First-principles data

formula; space group; system; functional; result
Ti4VB4C3; P-3m1; -; r²SCAN; formation energy -1.0 eV/atom
CdSb4Zn; P41; temperature: 600, bands: hse06, carriers: electrons, doping: 19; strained cells' stresses (r²SCAN); longitudinal modulus, as AMSET was given it 68 GPa
HfRu2Si(100) surface; Fm-3m; -; r²SCAN; surface energy 2.7 J/m2
CdCs4PdTe4; Ibam; -; HSE; "computed least direct gap 1.61 eV; computed band gap with spin-orbit coupling 1.45 eV"